Computed values

Formula  Space group  Method  Calculated band-gap energy [eV]
monoclinic AlGa5P5As  Cm  DFT (PBE)  0.65